crystal; symmetry; case; functional; lowest zone-center optical phonon frequency (negative if imaginary) [cm⁻¹]
tetragonal CuAgHgSnS₄; I4̄; +2.25% biaxial strain in the (001) plane, other dimensions held; PET-MAD-S 1.6 (machine-learned potential); 39.00